wurtzite GaN (P63mc), As on N's site next to Mg on Ga's site, charge 0, spin 1/2, about C3v symmetry, nucleus: Ga with 4 N at 1.93 to 2.00 Å, 4.88 Å from the atom with the most spin, mean of 3 alike
functional: DD-PBE0 on HSE06 geometries
remark: the isotropic part lacks core polarization
isotropic hf interaction constant a of ⁶⁹Ga: -2.78 MHz
⁶⁹Ga anisotropic hyperfine parameter b (A∥ = a + 2b): 2.95 MHz

clean Ru(0001), N atom (bonded to 2 C and Ta, and to Ru of the surface; one of 2 alike) of intact adsorbed Ta(NtBu)(NEt2)3, surface coverage 0.63 nm⁻²
functional: r²SCAN+rVV10
smallest bond length d(N–C): 1.47 Å
longest N-C bond distance: 1.48 Å
r(N-Ta): 2.30 Å
nitrogen–ruthenium bond distance to the surface: 2.18 Å
height relative to the topmost heavy atom of the surface before adsorption: 2.3 Å

zinc-blende Si$_{0.5}$Ge$_{0.5}$, oxygen in an interstitial position complexed with phosphorus on the germanium site (O$_{\mathrm{i}}$–P$_{\mathrm{Ge}}$), an ordered alloy, charge 0, spin 1/2, about Cs symmetry, nucleus: Si with 4 Ge at 2.40 to 2.41 Å, 5.99 Å from the atom with the most spin, mean of 2 alike
functional: PBEsol on HSE06 geometries
remark: this charge is never the stable one; probably depends on the cell's size; sensitive to the k-mesh
site spin magnetisation (Voronoi-cell integration): 0.013 electrons

amorphous indium gallium oxide with an atomic In:Ga ratio of 1:2, O atom (bonded to 2 In and 2 Ga; 2.90 Å from the defect) at an O vacancy (charge 0; the missing O was bonded to 3 Ga; nearest metals Ga at 1.5 Å, Ga at 1.5 Å, Ga at 2.4 Å, Ga at 3.0 Å and Ga at 3.0 Å)
functional: LAK on r²SCAN geometries
remark: such values missed their lab check; a learned potential made the glass
C_Q(¹⁷O): 0.88 MHz

cobalt metal (Co) (Fm$\bar{3}$m, cubic), interstitial O paired with Cu substituting for Co, supercell with 108 lattice sites
functional: PBEsol on rescaled r²SCAN geometries
remark: not checked against measurements
E$_{bind}$ for the most energetically favourable geometry found (positive if bound): 0.066 eV

amorphous mixed oxide of indium, gallium and zinc in the atomic proportions 1:1:2, O atom (bonded to 1 Ga and 2 Zn; to 2 Ga and 1 Zn without the defect; 3.57 Å from the defect) at an O vacancy with one H 2.1 Å away (charge -1; as H on metal; the missing O was bonded to 2 Ga and 1 Zn; the metals nearest to the vacant site are Ga at 1.4 Å, Ga at 1.4 Å, Zn at 2.1 Å, In at 3.1 Å and Zn at 3.1 Å)
functional: LAK on r²SCAN geometries
remark: such values missed their lab check; a learned potential made the glass; metals trap two of the electrons, and in HSE06 such forms are almost never as stable as charge +1; the sign means little, as η is near 1
C_Q(¹⁷O): -4.19 MHz

Si$_2$Cl$_6$ adsorbed on Si-terminated PtSi(011) (b < a < c) precovered with 5.7 Cl nm⁻², 1.58 nm² surface supercell
functional: RPBE//rev-vdW-DF2
remark: the same calculation in rev-vdW-DF2 missed its lab check on clean surfaces; the surface itself rearranges
ΔE$_{ads}$ (negative for stable adsorption): 0.19 eV
shift in adsorption energy vs. the clean surface (positive if weaker): -0.16 eV

initially clean Ir(100) after adsorption of 13.6 S atoms per nm², removal of one surface atom as Ir(g), surface unit cell of 1.18 nm²
functional: r²SCAN+rVV10
remark: not checked against measurements; a rebuilt layer, which a real surface needn't reach; an upper bound
ΔE$_{removal}$ at the most favorable site found, with any ligands drawn from the surface: 7.76 eV